Simulation summary

silver iron fluoride (AgFe$_{2}$F$_{8}$) (space group C2/m)
functional: HSE06
calculated smallest valence-to-conduction band separation at the same k-point: 2.89 eV

strontium magnesium boride (SrMgB$_{12}$) (space group P4/mmm)
functional: r2SCAN
effective mass of electrons in the (001) plane: 0.26 m_e
electron m* (∥ c): 0.35 m_e

Na2Co(CO3)(SO4) (space group P21)
functional: r²SCAN+U
separation of the two highest valence bands in the VBM spin channel: 0.00 eV

strontium lanthanum manganese oxide (Sr$_{2}$LaMn$_{3}$O$_{9}$) (space group C2/c)
functional: HSE06
calculated band gap: 0.56 eV

CaMgCu10 (space group Pmmm)
functional: r2SCAN
Ca 3d partial density of states at the Fermi level per eV per Ca atom: 0.31
Cu 3d partial density of states at the Fermi level per eV per Cu atom: 0.087

Gd2Zr2O5Se2 (space group I4/mmm)
functional: r2SCAN
E$_{form}$: -3.26 eV/atom

W-Mo-Al compound W$_{3}$MoAl (space group C2/m)
functional: r2SCAN
absolute value of eQV_zz/h at the aluminum nucleus: 2.56 MHz
highest nuclear quadrupole resonance frequency of aluminum: 0.762 MHz

Pd-Zn-Ga-Al compound Pd$_{2}$Zn$_{4}$GaAl (space group P-6m2)
functional: r2SCAN
shortest Pd–Al distance: 2.45 angstrom
shortest Pd–Ga distance: 2.45 angstrom
shortest Pd–Zn distance: 2.58 angstrom